- wurtzite AlN (space group P63mc), S on N's site next to Si on Al's site, charge +1, spin 1/2, about Cs symmetry, nucleus: N with 1 Si at 1.77 Å and 3 Al at 1.91 to 1.94 Å, 1.77 Å from the atom with the most spin, mean of 2 alike: hybrid DFT (HSE06) isotropic ¹⁴N hfcc 36.1 MHz, ¹⁴N anisotropic hyperfine constant b (A∥ = a + 2b) 3.24 MHz, ¹⁴N nuclear quadrupole coupling constant 0.94 MHz, nuclear quadrupole coupling asymmetry η 0.51, spin-up minus spin-down electron count in the atom's Voronoi cell 0.075 electrons, net s-electron spin within the atom's projector augmented-wave sphere 0.012 electrons
- alpha-gallium nitride, indium–vacancy complex (In_Ga–V_Ga), charge -2, spin 1/2, about Cs symmetry, nucleus: N with 3 Ga at 1.85 to 1.86 Å, 3.41 Å from the atom with the most spin, mean of 2 alike: hybrid DFT (HSE06) isotropic ¹⁴N hfcc 3.56 MHz, ¹⁴N anisotropic hyperfine constant b (A∥ = a + 2b) 1.72 MHz, ¹⁴N nuclear quadrupole coupling constant -2.31 MHz, nuclear quadrupole coupling asymmetry η 0.07, spin-up minus spin-down electron count in the atom's Voronoi cell 0.031 electrons, net s-electron spin within the atom's projector augmented-wave sphere 0.002 electrons
- h-BN (space group P63/mmc), Mg on B's site next to N on B's site, at the measured lattice, charge 0, spin 1/2, about C1 symmetry, nucleus: N with 1 N at 1.41 Å and 2 B at 1.46 to 1.54 Å, 1.41 Å from the atom with the most spin: PBEsol on HSE06 geometries isotropic ¹⁴N hfcc -0.92 MHz, ¹⁴N anisotropic hyperfine constant b (A∥ = a + 2b) 3.88 MHz, ¹⁴N nuclear quadrupole coupling constant 5.20 MHz, spin-up minus spin-down electron count in the atom's Voronoi cell 0.069 electrons
- beta-silicon nitride, interstitial rhodium atom, charge +2, spin 1/2, about Ci symmetry, nucleus: N with 3 Si at 1.78 to 1.80 Å and 1 Rh at 2.29 Å, 2.29 Å from the atom with the most spin, mean of 2 alike, the higher in isotropic coupling's size of 2 such: r2SCAN on HSE06 geometries (remark: in a test radical the isotropic part was over 25% off the all-electron value) isotropic ¹⁴N hfcc 3.22 MHz, ¹⁴N anisotropic hyperfine constant b (A∥ = a + 2b) 0.43 MHz